DFT results

## Sn2GeSiO8 in Cmm2, +1.5% biaxial strain in the (010) plane
rigid-ion Morse (force field) results
strain energy: 7.729 meV per atom
average in-plane normal stress (+ tensile, − compressive): 7.740 GPa

## CoNiF₄ in #65, (001) in-plane biaxial strain of +3.6%, no out-of-plane cell relaxation
DFT-PBE results
remark: doubtful
strain energy: 18.20 meV per atom

## CuGaCr4S8 in F-43m, +2% uniaxial strain along [111], other dimensions held
MACE-MPA-0 (machine-learned potential) results
strain energy: 3.117 meV per atom
applied uniaxial stress (σ > 0 for tension): 2.784 GPa

## D019 trititanium aluminide, -2.25% equibiaxial strain in (0001)
DFT-r2SCAN results
strain energy: 14.84 meV per atom
average in-plane normal stress (+ tensile, − compressive): -6.255 GPa